DFT results

Compound & Symmetry & System & Method & Remark & Result \\
\hline
tantalum nitride & No. 187 & point defect $\mathrm{Cd_{i}}$ & PBEsol on r2SCAN geometries & not checked against measurements; a structure wasn't relaxed in its final electronic state; a lower, disordered structure isn't counted; it pushes an atom of Ta off its site & solution energy of Cd relative to bulk Cd 15.22 eV \\
Ta$_{4}$N$_{5}$ & No. 87 & point defect $\mathrm{Bi_{Ta}}$ & RPBE on r2SCAN geometries & not checked against measurements & dissolution energy of Bi with elemental bulk Bi and Ta as reference states 7.28 eV \\
zirconium nitride & No. 225 & point defect $\mathrm{Pd_{i}}$ & optB86b-vdW on r2SCAN geometries & not checked against measurements; it pushes an atom of N off its site & solution energy of Pd relative to bulk Pd 8.22 eV \\
Al$_{3}$Ni$_{2}$ & No. 164 & point defect $\mathrm{Ta_{Ni}}$, element-rich limits at μ$_{i}$ = μ$_{i}$(pure element) or where a vacancy formation energy reaches zero, other compounds neglected & RPBE on r2SCAN geometries & not checked against measurements; may not be converged with the cell's size & dissolution energy of Ta from bulk Ta (Ni-rich) 3.71 eV; dissolution energy of Ta from bulk Ta (Al-rich) 2.22 eV \\
titanium monosilicide & No. 62 & point defect $\mathrm{Mn_{i}}$ & optB86b-vdW on r2SCAN geometries & not checked against measurements & solution energy of Mn relative to bulk Mn 2.66 eV \\
added Pt atom in a-InGaZnO$_{4}$ & - & charge state q = +2, electron chemical potential at midgap, average over the cells' most stable sites & PBEsol on r2SCAN geometries & not checked against measurements; a learned potential made the glass & solution energy relative to bulk Pt 0.05 eV; E$_{sol}$ (ref. free Pt atom) -6.36 eV \\
scandium trialuminide & No. 221 & point defect $\mathrm{Ca_{Al}}$, element-rich limits at μ$_{i}$ = μ$_{i}$(pure element) or where a vacancy formation energy reaches zero, other compounds neglected & PBEsol on r2SCAN geometries & not checked against measurements & dissolution energy of Ca from bulk Ca (Al-rich) 1.96 eV; dissolution energy of Ca from bulk Ca (Sc-rich) 1.33 eV \\
AlSc & No. 221 & point defect $\mathrm{Ga_{Al}}$ & DFT (r2SCAN) & not checked against measurements & dissolution energy of Ga with elemental bulk Ga and Al as reference states -0.26 eV \\
molybdenum mononitride & No. 62 & point defect $\mathrm{Nb_{Mo}}$ & PBEsol on r2SCAN geometries & not checked against measurements; the perfect host can distort, which makes this less sure & dissolution energy of Nb with elemental bulk Nb and Mo as reference states -1.14 eV \\
molybdenum phosphide & No. 187 & point defect $\mathrm{Si_{i}}$ & DFT (r2SCAN) & not checked against measurements & solution energy of Si relative to bulk Si 4.69 eV \\
extra molybdenum atom in a low-density model of amorphous SiO$_{2}$ & - & charge state q = +1, electron chemical potential at midgap, average over the cells' most stable sites & DD-PBE0 on r2SCAN geometries & not checked against measurements; the glass is a bond-switching model & E$_{sol}$ (ref. free Mo atom) -1.97 eV \\
tantalum hemicarbide & No. 164 & point defect $\mathrm{Sn_{Ta}}$, element-rich limits at μ$_{i}$ = μ$_{i}$(pure element) or where a vacancy formation energy reaches zero, other compounds neglected & PBEsol on r2SCAN geometries & not checked against measurements & dissolution energy of Sn from bulk Sn (Ta-rich) 3.25 eV; dissolution energy of Sn from bulk Sn (C-rich) 2.25 eV \\